First-principles data

When electrons in CaGaB3O7 (Cmme) is calculated with r2SCAN with spin–orbit coupling, the Seebeck coefficient (1e+18 cm⁻³ doping, 900 K) is -581 μV K⁻¹, the Seebeck coefficient (1e+19 cm⁻³ doping, 900 K) is -384 μV K⁻¹, the Seebeck coefficient (1e+20 cm⁻³ doping, 900 K) is -196 μV K⁻¹ and the Seebeck coefficient (1e+21 cm⁻³ doping, 900 K) is -62 μV K⁻¹.